Computed values

1. cubic NaSrAs (F-43m, no. 216), (110) surface plane, 15.1 Å film: PBEsol electron affinity χ 2.7 eV
2. CaPtAs (P-6m2), neutral Ca vacancy, 24-atom cell, from the pure elements: rMS-RPBEl (remark: doubtful: it includes the strain energy of another functional's geometry) formation energy E_f 3.8 eV
3. monoclinic ordered Zn0.625Cd0.375S0.25Se0.5Te0.25 (Cm, no. 8): vdW-DF3-opt1 (remark: doubtful: it includes the strain energy of another functional's geometry) ΔHf -0.6 eV per atom
4. trigonal SrRh2O6 (P-31m, no. 162), (11-20) surface plane, 10.4 Å film: HSE06 net magnetization 0.2 μB/atom